At the r2SCAN level, orthorhombic NiB in Pnma, orthorhombic (remark: metallic, and in good metals electrons carry most of the heat) shows a Wiedemann–Franz estimate of κ<sub>e</sub> at T = 300 K of 49 W m⁻¹ K⁻¹, a B/G of 2.25, a v<sub>l</sub> of 7.75 km s⁻¹, a transverse wave speed c<sub>T</sub> of 4.10 km s⁻¹, an average sound speed v<sub>avg</sub> of 4.58 km s⁻¹, a Debye temperature of 684 K and a minimum lattice thermal conductivity κ<sub>min</sub> of 2.2 W m⁻¹ K⁻¹. At the r2SCAN level, Pd4Au3In in I4/mmm (remark: metallic, and in good metals electrons carry most of the heat) shows a Wiedemann–Franz estimate of κ<sub>e</sub> at T = 300 K of 150 W m⁻¹ K⁻¹, a B/G of 3.72, a v<sub>l</sub> of 3.90 km s⁻¹, a transverse wave speed c<sub>T</sub> of 1.74 km s⁻¹, an average sound speed v<sub>avg</sub> of 1.96 km s⁻¹, a Debye temperature of 230 K and a minimum lattice thermal conductivity κ<sub>min</sub> of 0.64 W m⁻¹ K⁻¹. At the r2SCAN level, tetragonal YAg<sub>2</sub>Si<sub>2</sub> in I4/mmm, tetragonal (remark: metallic, and in good metals electrons carry most of the heat) shows a Wiedemann–Franz estimate of κ<sub>e</sub> at T = 300 K of 62 W m⁻¹ K⁻¹, a B/G of 1.81, a v<sub>l</sub> of 5.32 km s⁻¹, a transverse wave speed c<sub>T</sub> of 3.00 km s⁻¹, an average sound speed v<sub>avg</sub> of 3.34 km s⁻¹, a Debye temperature of 376 K and a minimum lattice thermal conductivity κ<sub>min</sub> of 0.90 W m⁻¹ K⁻¹. According to r2SCAN, orthorhombic ErSi in Cmcm, orthorhombic (remark: metallic, and in good metals electrons carry most of the heat) has a Wiedemann–Franz estimate of κ<sub>e</sub> at T = 300 K of 33 W m⁻¹ K⁻¹, a B/G of 1.37, a v<sub>l</sub> of 5.02 km s⁻¹, a transverse wave speed c<sub>T</sub> of 3.05 km s⁻¹, an average sound speed v<sub>avg</sub> of 3.37 km s⁻¹, a Debye temperature of 365 K and a minimum lattice thermal conductivity κ<sub>min</sub> of 0.82 W m⁻¹ K⁻¹. According to r2SCAN, hexagonal Y<sub>3</sub>ZnAl<sub>3</sub>Si<sub>2</sub> in P-62m, hexagonal (remark: metallic, and in good metals electrons carry most of the heat) has a Wiedemann–Franz estimate of κ<sub>e</sub> at T = 300 K of 16 W m⁻¹ K⁻¹, a B/G of 1.58, a v<sub>l</sub> of 6.08 km s⁻¹, a transverse wave speed c<sub>T</sub> of 3.56 km s⁻¹, an average sound speed v<sub>avg</sub> of 3.95 km s⁻¹, a Debye temperature of 436 K and a minimum lattice thermal conductivity κ<sub>min</sub> of 1.0 W m⁻¹ K⁻¹. At the r2SCAN level, Pd5ZnS in P4/mmm (remark: metallic, and in good metals electrons carry most of the heat) shows a Wiedemann–Franz estimate of κ<sub>e</sub> at T = 300 K of 19 W m⁻¹ K⁻¹, a B/G of 3.21, a v<sub>l</sub> of 4.79 km s⁻¹, a transverse wave speed c<sub>T</sub> of 2.25 km s⁻¹, an average sound speed v<sub>avg</sub> of 2.53 km s⁻¹, a Debye temperature of 306 K and a minimum lattice thermal conductivity κ<sub>min</sub> of 0.85 W m⁻¹ K⁻¹. According to r2SCAN, orthorhombic Ta<sub>2</sub>Ni<sub>2</sub>Ga in Cmmm, orthorhombic (remark: metallic, and in good metals electrons carry most of the heat) has an electronic thermal conductivity at 300 K from the Wiedemann–Franz law (PBEsol) of 31 W m⁻¹ K⁻¹, a B/G of 2.72, a v<sub>l</sub> of 4.85 km s⁻¹, a transverse wave speed c<sub>T</sub> of 2.41 km s⁻¹, an average sound speed v<sub>avg</sub> of 2.71 km s⁻¹, a Debye temperature of 334 K and a minimum lattice thermal conductivity κ<sub>min</sub> of 0.92 W m⁻¹ K⁻¹. According to r2SCAN, orthorhombic BaMgIn<sub>2</sub>Ge in Imm2, orthorhombic (remark: metallic, and in good metals electrons carry most of the heat) has an electronic thermal conductivity at 300 K from the Wiedemann–Franz law (PBEsol) of 8.8 W m⁻¹ K⁻¹, a B/G of 1.75, a v<sub>l</sub> of 3.68 km s⁻¹, a transverse wave speed c<sub>T</sub> of 2.09 km s⁻¹, an average sound speed v<sub>avg</sub> of 2.33 km s⁻¹, a Debye temperature of 229 K and a minimum lattice thermal conductivity κ<sub>min</sub> of 0.48 W m⁻¹ K⁻¹. At the r2SCAN level, tetragonal CaCo<sub>2</sub>As<sub>2</sub> in I4/mmm, tetragonal (remark: metallic, and in good metals electrons carry most of the heat) shows an electronic thermal conductivity at 300 K from the Wiedemann–Franz law (PBEsol) of 31 W m⁻¹ K⁻¹, a B/G of 1.59, a v<sub>l</sub> of 5.17 km s⁻¹, a transverse wave speed c<sub>T</sub> of 3.02 km s⁻¹, an average sound speed v<sub>avg</sub> of 3.35 km s⁻¹, a Debye temperature of 394 K and a minimum lattice thermal conductivity κ<sub>min</sub> of 0.97 W m⁻¹ K⁻¹. According to r2SCAN, La2Al7 in P-3m1 (remark: metallic, and in good metals electrons carry most of the heat) has a Wiedemann–Franz estimate of κ<sub>e</sub> at T = 300 K of 27 W m⁻¹ K⁻¹, a B/G of 1.53, a v<sub>l</sub> of 5.79 km s⁻¹, a transverse wave speed c<sub>T</sub> of 3.43 km s⁻¹, an average sound speed v<sub>avg</sub> of 3.80 km s⁻¹, a Debye temperature of 408 K and a minimum lattice thermal conductivity κ<sub>min</sub> of 0.92 W m⁻¹ K⁻¹. According to r2SCAN, Zr3GaO in Cmcm (remark: metallic, and in good metals electrons carry most of the heat) has a Wiedemann–Franz estimate of κ<sub>e</sub> at T = 300 K of 18 W m⁻¹ K⁻¹, a B/G of 1.97, a v<sub>l</sub> of 6.03 km s⁻¹, a transverse wave speed c<sub>T</sub> of 3.32 km s⁻¹, an average sound speed v<sub>avg</sub> of 3.70 km s⁻¹, a Debye temperature of 428 K and a minimum lattice thermal conductivity κ<sub>min</sub> of 1.1 W m⁻¹ K⁻¹. According to r2SCAN, tetragonal HfZr<sub>2</sub>Al in P4/mmm, tetragonal (remark: metallic, and in good metals electrons carry most of the heat) has a Wiedemann–Franz estimate of κ<sub>e</sub> at T = 300 K of 20 W m⁻¹ K⁻¹, a B/G of 1.70, a v<sub>l</sub> of 4.92 km s⁻¹, a transverse wave speed c<sub>T</sub> of 2.82 km s⁻¹, an average sound speed v<sub>avg</sub> of 3.14 km s⁻¹, a Debye temperature of 340 K and a minimum lattice thermal conductivity κ<sub>min</sub> of 0.78 W m⁻¹ K⁻¹.